First-principles data

MS0 predicts that SiO2 [P21] (+1.5% shear strain between [100] and [010]) has an effective mass of electrons of 0.56 m_e. Measurements on SiO2 (amorphous) find an electron mass of 0.5 m_e (film, tunnelling effective mass, thermally grown thin oxide, Fowler-Nordheim tunnelling).

AM05 predicts that AlSnO3 [P-31m, no. 162] has an effective mass of electrons of 0.31 m_e.

optB88-vdW predicts that AgAuZnSiS4 [I-4] (+2% biaxial strain in the (001) plane, other dimensions held) has an effective mass of electrons of 0.16 m_e.

DFT-PBEsol predicts that Mg2Pb3Se3S2 [Imm2] (+0.75% uniaxial strain along [100]) has an effective mass of electrons of 0.23 m_e.

DFT-PBEsol gives Al2GaPAs2 [Imm2, no. 44] (remark: doubtful: the differences between the cells may be largely numerical noise or rounding) an effective mass of electrons of 0.32 m_e.

hybrid DFT (HSE06) predicts that monoclinic yttrium niobate (remark: doubtful) has an effective mass of electrons of 1.28 m_e.

DFT-PBEsol predicts that MgCd2Zn3Te6 [Cm, no. 8] (-2.25% (010) biaxial strain, out-of-plane dimension fixed) has an effective mass of electrons of 0.10 m_e.

DFT (r2SCAN) predicts that Zn4O3S [I-42m, no. 121] has an effective mass of electrons of 0.18 m_e.

r²SCAN+D3(BJ) gives C26H16O2 [P21/c] (+2% biaxial strain in the (010) plane) an effective mass of electrons of 1.78 m_e.

DFT (r2SCAN) predicts that SrCaAg2O4 [C2/m, no. 12] has an effective mass of electrons of 0.38 m_e.

SG4 predicts that GaAl4N2As3 [I-4m2, no. 119] has an effective mass of electrons of 0.16 m_e.

DFT (LDA) predicts that TlInMnSnI6 [R3, no. 146] has an effective mass of electrons of 0.67 m_e.

DFT (r2SCAN) gives LiLuNiSn [F-43m, no. 216] an effective mass of electrons of 0.64 m_e.

DFT (r2SCAN) gives HfV2WO10 [P4, no. 75] (P = 10 GPa) (remark: doubtful) an effective mass of electrons of 1.44 m_e.

r²SCAN+D3(BJ) gives C2H6Zn [P21/c, no. 14] an effective mass of electrons of 1.07 m_e.

PBEsol+U predicts that NaUO3 [Pm-3m] has an effective mass of electrons of 1.59 m_e.